DFT results

Q: What does r2SCAN give for Sr2Ir3Ga (No. 166)?
A: The cell volume per atom is 19.1 Å³/atom.

Q: What does RPBE give for Pt(111)-supported Pt3Sn with an applied strain of +1.8% at 160 °C?
A: The normalized first moment of the d-projected DOS is -2.25 eV and the lowest ΔE for place exchange with the second layer is 0.42 eV.

Q: What does r2SCAN give for Nb8P8HS8 (No. 65) (spin-unpolarized)?
A: The crystallographic density Dx is 5.21 g/cc, the cohesive energy per atom is 4.98 eV/atom and the DOS at EF is 0.40 per eV per atom.

Q: What does G₀W₀@r2SCAN give for Ba2OsH6 (No. 225)?
A: The calculated Eg,dir − Eg (G0W0, no excitonic effects) is 0.27 eV.

Task: estimate the r2SCAN result for BaNi3ZnGa (No. 187).
Answer: magnetic moment per atom 0.00 μB per atom

Q: What does r2SCAN+U give for K3MnO4 (No. 121)?
A: The magnetic moment per atom is 0.00 μB per atom.

Q: What does HSE (25% exact exchange in Si, 33% in Ge) defect energies with mass action give for Ga-doped Ge (10^20.11 cm⁻³) grown at 720 °C (remark: in holes, at the solubility limit)?
A: The log₁₀(doping limit/cm⁻³) is 20.57.

Task: estimate the r2SCAN result for CaMg2F6 (No. 62).
Answer: crystallographic density Dx 3.18 g/cc, energy above the convex hull of competing phases 15 meV atom⁻¹ and cohesive energy per atom 5.15 eV/atom

Q: What does PET-OMat, on slabs that it relaxed and DFT didn't give for ordered In0.5Ga0.5F3 (No. 148)?
A: The area-weighted surface energy ⟨γ⟩ from the Wulff construction (MLIP-relaxed slabs, no DFT relaxation) is 0.65 J/m², the surface area contribution of the main facet family to the equilibrium morphology (slabs optimised with an ML potential alone) is 33 %, the Wulff shape flatness (slabs relaxed with an MLIP only) is 1.08, the elongation ratio of the Wulff construction (ML-potential-relaxed slabs, no DFT relaxation) is 1 and the Wulff particle sphericity Ψ (slabs relaxed by MLFF only) is 0.95.

Q: What does r2SCAN give for Bi4Si9O24 (No. 174)?
A: The cell volume per atom is 13.8 Å³/atom.

Q: What does r2SCAN give for Pd3Ga4 (R-3m)?
A: The cell volume per atom is 15.8 Å³/atom.

Task: estimate the r2SCAN+rVV10 result for Gd2Sb (I4/mmm).
Answer: magnetic moment per atom 5.35 μB per atom

Task: estimate the r2SCAN result for the (001) surface of TbRh2Si2 (No. 139) (differently terminated).
Answer: specific surface energy 1.75 J/m²

Task: estimate the VASP (PBEsol with hybrid band edges) result for ZnTe, doped with 10^17.45 cm⁻³ As, grown at 700 °C with anion share 0.6 and 10^0 bar of hydrogen.
Answer: log₁₀(p/cm⁻³) 17.36, acceptor level above the valence band maximum 0.0495 eV, log₁₀ of the concentration of compensating charges in cm⁻³ 13.39 and supersaturation Δμ -0.306 eV

Task: estimate the VASP (PBEsol with hybrid band edges) result for Si, doped with 10^18 cm⁻³ Ga, grown at 700 °C with 10^−2.5 bar of hydrogen, annealed at 400 °C.
Answer: log₁₀(p/cm⁻³) 17.89, log₁₀ solid solubility (cm⁻³) 18.90 and supersaturation Δμ -0.308 eV

Experimentally, Zn4P6N12S (I-43m) has a density of 3.86 g/cm³ (cubic, X-ray density from lattice parameter).
Q: What does r2SCAN give for Zn4P6N12S (No. 217)?
A: The crystallographic density Dx is 3.93 g/cc, the energy above the convex hull of competing phases is -82 meV atom⁻¹ and the cohesive energy per atom is 4.45 eV/atom.

Task: estimate the r2SCAN result for interstitial H in SrAl2 (Imma).
Answer: H binding energy (one added atom) 0.23 eV, change in cell volume induced by one extra hydrogen atom 4.9 Å3 and change in total cell magnetisation on addition of one hydrogen atom 0.00 Bohr magnetons

Q: What does r2SCAN+rVV10 give for Ba4GeAs4 (No. 218)?
A: The magnetic moment per atom is 0.00 μB per atom.

Q: What does r2SCAN give for the (10-12) surface of NaF (P63/mmc)?
A: The valence band maximum below the vacuum level is 6.54 eV.

Q: What does r2SCAN give for CeNbSi (No. 129)?
A: The cell volume per atom is 22.4 Å³/atom.

Q: What does r2SCAN give for TmAlO3 (No. 194) (remark: 4f moments left out)?
A: The magnetic moment per atom is 0.00 μB per atom.

In the lab, Mo2B (I4/mcm) shows a density of 9.3 g/cm³.
Q: What does r2SCAN give for tetragonal Mo2B (I4/mcm)?
A: The crystallographic density Dx is 9.24 g/cc, the cohesive energy per atom is 6.13 eV/atom and the DOS at EF is 0.654 per eV per atom.

Task: estimate the r2SCAN+rVV10 result for CsTaN2 (I-42d).
Answer: magnetic moment per atom 0.00 μB per atom

Q: What does PBEsol give for +3%-strained (111)-oriented diamond with hydrogen surface termination?
A: The grafting energy is 0.000 eV per site.

Q: What does r2SCAN give for CrB-type ThRh?
A: The cell volume per atom is 23.2 Å³/atom.

Q: What does r2SCAN+rVV10 give for Ca4Bi2Se (No. 55)?
A: The magnetic moment per atom is 0.00 μB per atom.

Task: estimate the r2SCAN+rVV10 result for BaSrScAlPo5 (Pnma).
Answer: formation enthalpy -1.20 eV/atom

Task: estimate the r2SCAN solubility by mass action in a pair-diffusion simulation result for silicon with an initial P concentration of 7.5×10²⁰ cm⁻³ in the top 10 nm and 1×10¹⁸ cm⁻³ background B, after 0.008 s of diffusion at 1250 °C and 0.4 times the interstitial level.
Answer: activated dopant concentration at the surface 30.7 10¹⁹ cm⁻³

Task: estimate the a calculation of Eu²⁺'s light (r2SCAN+U ΔSCF and a learned potential's force constants) result for BaSiO3 (P212121).
Answer: full width at half maximum of Eu2+ emission (300 K) 472 meV

Task: estimate the VASP (mBJ) result for 1 µm of Ga2AsP, doped to 1e15 cm⁻³.
Answer: electrical breakdown voltage 47.0 V and field at which the hole impact ionization coefficient reaches 10⁴ cm⁻¹ 0.468 MV/cm

Task: estimate the r2SCAN result for Hf2TcOs (Fm-3m).
Answer: formation enthalpy -0.67 eV/atom

Q: What does r2SCAN ΔSCF with a full core hole give for H3C–Si(O)(O)–Si–OCH3 dimers at +1% strain?
A: The ΔEB(O 1s) is -0.03 eV and the 2p core-level shift (CLS) of the left silicon atom is 2.13 eV.